With HSE06, we obtain for Ga-site Fe in wurtzite GaN (charge -1, spin 2, about Cs symmetry, nucleus: Ga with 4 N at 1.91 to 1.97 Å, 3.18 Å from the atom with the most spin, mean of 2 alike) a quadrupole coupling eQVzz/h of ⁶⁹Ga of -13.7 MHz, a field-gradient asymmetry η of 0.31, a net spin on the atom (in its Voronoi cell) of 0.004 electrons, a net s spin on the atom (in its PAW sphere) of 0.001 electrons, a net p spin on the atom (in its PAW sphere) of 0.002 electrons and a net d spin on the atom (in its PAW sphere) of 0.001 electrons.